a-HfO2 with F coverage of 6.7 nm⁻², surface Hf atom (bonded to 5 O and F, and to F of the adsorbate; 3.3 Å below the adsorbate-free surface's top heavy atom) beside intact adsorbed MoF6, 0.84 nm⁻² coverage
functional: HSE06 ΔSCF on r2SCAN+rVV10 geometries
remark: its lab check passed, but had no case like this; one small patch, and a learned potential made the glass; the surface is metastable, as it has a lower form; its calibration, in a metal, may not carry over; a bond of the surface opens; less sure for a transition metal in a compound
BE(Hf 4f7/2) relative to E_vac of the surface prior to adsorption (single-line experimental calibration): 22.41 eV